Calculated properties

3R-InSe was studied in r²SCAN+D3(BJ), where its lowest optical phonon at the zone centre (negative if imaginary) equals 40.55 cm⁻¹.
Within DFT (PBEsol), Ga1 N3 Sc1 Y1 in P3m1, No. 156 (-1.2% equibiaxial strain in (0001)) is found to have a lowest optical phonon at the zone centre (negative if imaginary) of 99.20 cm⁻¹, a mean electronic relative permittivity of 9.870 and a long-wavelength refractive index (mean over directions) of 3.142.
An ultrathin sheet of I1 Tl1 (ε_biax = +6% in plane) was studied in r²SCAN+rVV10, where its lowest optical phonon at the zone centre (negative if imaginary) equals 17.26 cm⁻¹.
Within DFT (PBEsol), In3 Pb1 in Cmmm, No. 65 is found to have a lowest optical phonon at the zone centre (negative if imaginary) of 27.81 cm⁻¹.
Within MACE-MPA-0 (machine-learned potential), In5P4Sb in I-4 is found to have a lowest optical phonon at the zone centre (negative if imaginary) of 62.76 cm⁻¹.
Within DFT-LDA, Bi2Te3 in R-3m (+1.6% biaxial strain in the (0001) plane) is found to have a lowest optical phonon at the zone centre (negative if imaginary) of 43.42 cm⁻¹.
Within MACE-MPA-0 (machine-learned potential), Nb1 O10 Ti5 in Amm2, No. 38 is found to have a lowest optical phonon at the zone centre (negative if imaginary) of 36.08 cm⁻¹.
Sr2HfSnO6 in I4/m was studied in SevenNet-0 (machine-learned potential), where its lowest optical phonon at the zone centre (negative if imaginary) equals -79.96 cm⁻¹.
Within MEAM (force field), rock-salt NbC in Fm-3m (-4.5% biaxial strain in the (111) plane, other dimensions held) is found to have a lowest optical phonon at the zone centre (negative if imaginary) of 509.4 cm⁻¹.
Br1 I2 In3 in P-6m2, No. 187 was studied in DFT (PBE), where its lowest optical phonon at the zone centre (negative if imaginary) equals 23.63 cm⁻¹.
An ultrathin sheet of Mo1 Se1 Te1 (uniaxial strain εxx = -1.5%, x ∥ shortest lattice vector) was studied in PET-OMAD-S (machine-learned potential), where its lowest optical phonon at the zone centre (negative if imaginary) equals 134.7 cm⁻¹.
Within DFT (PBE), Hf3 N8 Si3 in R3, No. 146 is found to have a lowest optical phonon at the zone centre (negative if imaginary) of 78.19 cm⁻¹, a mean electronic relative permittivity of 6.531, a long-wavelength refractive index (mean over directions) of 2.556 and a birefringence (extraordinary less ordinary index) of -0.083.